Simulation summary

In experiments on Ag5Fe3F14 (phase not stated), the saturation moment per atom is 0.226 μB (powder, extrapolated to 0 K). With r²SCAN, we obtain for rhombohedral Ag₅Fe₃F₁₄ [R-3m, rhombohedral] (remark: the magnetic order is undecided) a site magnetic moment (max.) of 3.94 μB, a saturation magnetisation μ_0M_s of 0.00 T and an energy advantage of parallel spin alignment over the best alternative arrangement of -74.8 meV per magnetic atom. With r²SCAN, we obtain for monoclinic ReMnGe₂ [P2₁, monoclinic] a site magnetic moment (max.) of 3.16 μB, a saturation magnetisation μ_0M_s of 0.00 T, an abs(P(EF)) of 0.00 % and an energy advantage of parallel spin alignment over the best alternative arrangement of -21 meV per magnetic atom. With r²SCAN, we obtain for VFe2B4 [Immm] a site magnetic moment (max.) of 2.15 μB, a saturation magnetisation μ_0M_s of 0.00 T, an abs(P(EF)) of 0.00 % and an energy advantage of parallel spin alignment over the best alternative arrangement of -21.3 meV per magnetic atom. Calculations on orthorhombic VMn₂C₂ [Cmcm, orthorhombic] with r²SCAN yield a site magnetic moment (max.) of 2.67 μB, a saturation magnetisation μ_0M_s of 0.00 T, an abs(P(EF)) of 0.00 % and an energy advantage of parallel spin alignment over the best alternative arrangement of -10.8 meV per magnetic atom. With r²SCAN, we obtain for cubic Ni₄AlS₄ [P-43m, cubic] a site magnetic moment (max.) of 0.89 μB, a saturation magnetisation μ_0M_s of 0.34 T, an abs(P(EF)) of 4 % and an energy advantage of parallel spin alignment over the best alternative arrangement of 17.6 meV per magnetic atom. Calculations on tetragonal VCu₃P₂ [P4₂/mcm, tetragonal] with r2SCAN+rVV10 yield a site magnetic moment (max.) of 0.91 μB, a saturation magnetisation μ_0M_s of 0.00 T, an abs(P(EF)) of 0.00 % and an energy advantage of parallel spin alignment over the best alternative arrangement of -14 meV per magnetic atom. Experiment gives Fe2O3 (α, corundum, R-3c) an ordered moment of 5 μB (for Fe, approximate, neutron diffraction). Experiment gives Fe2O3 (γ) a saturation magnetisation of 0.478 T (298 K). With HSE06, we obtain for hexagonal Fe₂O₃ [P-6m2, hexagonal] a site magnetic moment (max.) of 3.67 μB, a saturation magnetisation μ_0M_s of 0.00 T and an energy advantage of parallel spin alignment over the best alternative arrangement of -353 meV per magnetic atom. With r2SCAN+U, we obtain for rhombohedral NiCr₂ZrO₆ [R3, rhombohedral] a site magnetic moment (max.) of 2.44 μB, a saturation magnetisation μ_0M_s of 0.44 T and an energy advantage of parallel spin alignment over the best alternative arrangement of -45 meV per magnetic atom. With r²SCAN, we obtain for tetragonal NbVSe₈ [P422, tetragonal] a site magnetic moment (max.) of 1.11 μB, a saturation magnetisation μ_0M_s of 0.00 T, an abs(P(EF)) of 0.00 % and an energy advantage of parallel spin alignment over the best alternative arrangement of -5 meV per magnetic atom. With r²SCAN, we obtain for tetragonal MgFe₂Ir₄Al [P4/mmm, tetragonal] a site magnetic moment (max.) of 3.49 μB, a saturation magnetisation μ_0M_s of 0.96 T, an abs(P(EF)) of 80 % and an energy advantage of parallel spin alignment over the best alternative arrangement of 164.2 meV per magnetic atom. With r2SCAN+U, we obtain for CuNi2PtO5 [P21/m] (remark: the magnetic order is undecided) a site magnetic moment (max.) of 1.67 μB, a saturation magnetisation μ_0M_s of 0.12 T and an energy advantage of parallel spin alignment over the best alternative arrangement of -66 meV per magnetic atom. With r2SCAN+rVV10, we obtain for monoclinic PtTi₂Te₄ [Cm, monoclinic] a site magnetic moment (max.) of 0.55 μB, a saturation magnetisation μ_0M_s of 0.00 T, an abs(P(EF)) of 0.00 % and an energy advantage of parallel spin alignment over the best alternative arrangement of -7 meV per magnetic atom. Calculations on V2ZnSn2 [Amm2] with r²SCAN yield a site magnetic moment (max.) of 2.41 μB, a saturation magnetisation μ_0M_s of 0.00 T, an abs(P(EF)) of 0.00 % and an energy advantage of parallel spin alignment over the best alternative arrangement of -247 meV per magnetic atom. With r2SCAN+U, we obtain for monoclinic NiAl₂O₃(O₂) [P2₁/c, monoclinic] a site magnetic moment (max.) of 1.67 μB, a saturation magnetisation μ_0M_s of 0.00 T and an energy advantage of parallel spin alignment over the best alternative arrangement of -17 meV per magnetic atom. With r2SCAN+U, we obtain for monoclinic CaAgCoF₆ [C2/c, monoclinic] (remark: the magnetic order is undecided) a site magnetic moment (max.) of 3.14 μB, a saturation magnetisation μ_0M_s of 0.00 T and an energy advantage of parallel spin alignment over the best alternative arrangement of 0.0 meV per magnetic atom. With r²SCAN, we obtain for rhombohedral BaRu₂O₅ [R3m, rhombohedral] (remark: the magnetic order is undecided) a site magnetic moment (max.) of 1.30 μB, a saturation magnetisation μ_0M_s of 0.00 T, an abs(P(EF)) of 0.00 % and an energy advantage of parallel spin alignment over the best alternative arrangement of -6 meV per magnetic atom.